Computed values

Q: What does r2SCAN give for Al<sub>5</sub>In<sub>3</sub>O<sub>12</sub> (Ia-3d)?
A: The rms displacement along one axis at 298 K (In) is 0.067 Å, the rms displacement along one axis at 298 K (Al) is 0.060 Å and the rms displacement along one axis at 298 K (O) is 0.073 Å.

Q: What does r2SCAN give for Be<sub>2</sub>SeS (P-4m2)?
A: The rms displacement along one axis at 298 K (Be) is 0.087 Å, the rms displacement along one axis at 298 K (Se) is 0.071 Å and the rms displacement along one axis at 298 K (S) is 0.073 Å.

Q: What does r2SCAN give for chalcopyrite CdSiAs<sub>2</sub> (I-42d)?
A: The rms displacement along one axis at 298 K (Cd) is 0.122 Å, the rms displacement along one axis at 298 K (Si) is 0.090 Å and the rms displacement along one axis at 298 K (As) is 0.095 Å.

Q: What does r2SCAN+rVV10 give for ZrBa<sub>4</sub>As<sub>4</sub> (P4<sub>2</sub>/nmc)?
A: The rms displacement along one axis at 298 K (Ba) is 0.125 Å, the rms displacement along one axis at 298 K (Zr) is 0.097 Å and the rms displacement along one axis at 298 K (As) is 0.122 Å.

Q: What does r2SCAN give for 3R β-CuSCN?
A: The rms displacement along one axis at 298 K (Cu) is 0.145 Å, the rms displacement along one axis at 298 K (C) is 0.131 Å, the rms displacement along one axis at 298 K (N) is 0.157 Å and the rms displacement along one axis at 298 K (S) is 0.120 Å.

Q: What does r2SCAN give for V<sub>2</sub>Cu<sub>3</sub>PbO<sub>8</sub>Cl<sub>2</sub> (Ibam)?
A: The rms displacement along one axis at 298 K (Pb) is 0.120 Å, the rms displacement along one axis at 298 K (Cu) is 0.093 Å, the rms displacement along one axis at 298 K (V) is 0.073 Å, the rms displacement along one axis at 298 K (O) is 0.098 Å and the rms displacement along one axis at 298 K (Cl) is 0.125 Å.

Task: estimate the r2SCAN result for OsCa<sub>3</sub>LiO<sub>6</sub> (R-3c).
Answer: rms displacement along one axis at 298 K (Li) 0.146 Å, rms displacement along one axis at 298 K (Ca) 0.078 Å, rms displacement along one axis at 298 K (Os) 0.057 Å and rms displacement along one axis at 298 K (O) 0.092 Å

Q: What does r2SCAN give for NbNa<sub>3</sub>O<sub>4</sub> (C2/m)?
A: The rms displacement along one axis at 298 K (Na) is 0.116 Å, the rms displacement along one axis at 298 K (Nb) is 0.069 Å and the rms displacement along one axis at 298 K (O) is 0.083 Å.

Task: estimate the r2SCAN result for NiVSi (Pnma).
Answer: rms displacement along one axis at 298 K (V) 0.065 Å, rms displacement along one axis at 298 K (Ni) 0.061 Å and rms displacement along one axis at 298 K (Si) 0.063 Å

Q: What does r2SCAN give for CdGaAsS (R3m)?
A: The rms displacement along one axis at 298 K (Cd) is 0.122 Å, the rms displacement along one axis at 298 K (Ga) is 0.098 Å, the rms displacement along one axis at 298 K (As) is 0.093 Å and the rms displacement along one axis at 298 K (S) is 0.105 Å.

Task: estimate the r2SCAN result for KNdS<sub>2</sub>O<sub>8</sub> (P-1).
Answer: rms displacement along one axis at 298 K (K) 0.131 Å, rms displacement along one axis at 298 K (Nd) 0.101 Å, rms displacement along one axis at 298 K (S) 0.090 Å and rms displacement along one axis at 298 K (O) 0.120 Å

Q: What does r2SCAN+rVV10 give for AgSe3I (Pmna)?
A: The rms displacement along one axis at 298 K (Ag) is 0.189 Å, the rms displacement along one axis at 298 K (Se) is 0.149 Å and the rms displacement along one axis at 298 K (I) is 0.166 Å.